DFT results

When n-type carriers in orthorhombic ZnP [Pbca, No. 61] is calculated with r2SCAN + spin-orbit coupling (remark: The undoped crystal's own electrons and holes change the coefficient by 10 μV/K or more up to 10¹⁸ per cm³ at 900 K, and the second set's often at heavier doping and lower temperature too. Those values hang on the gap, and on giving electrons and holes the same relaxation time. r2SCAN usually makes a gap too narrow. HSE06 gives these bands a gap of 1.41 eV), the Seebeck coefficient at 600 K (doping 1e+18 per cm³) is -627 μV/K, the Seebeck coefficient at 600 K (doping 1e+19 per cm³) is -429 μV/K, the Seebeck coefficient at 600 K (doping 1e+20 per cm³) is -238 μV/K and the Seebeck coefficient at 600 K (doping 1e+21 per cm³) is -93 μV/K.
When monoclinic MoZrCa₂O₆ [P2₁/c, No. 14] is calculated with r2SCAN+U and HSE06, the static permittivity is 26.2.
When CaNi7O12 [Im-3] is calculated with r2SCAN+U (remark: has imaginary modes), the most imaginary phonon frequency is -90 cm-1.
When holes in RbScCr2O8 [C2/m] is calculated with HSE06 + spin-orbit coupling, the Seebeck coefficient at 600 K (doping 1e+18 per cm³) is 751 μV/K, the Seebeck coefficient at 600 K (doping 1e+19 per cm³) is 552 μV/K, the Seebeck coefficient at 600 K (doping 1e+20 per cm³) is 355 μV/K and the Seebeck coefficient at 600 K (doping 1e+21 per cm³) is 162 μV/K.